Computed values

[HSE06 hybrid DFT] InSb-I, Ag at an interstitial site (Ag(i)): nearest-neighbour Ag–Sb distance, charge state +1 = 2.87 Å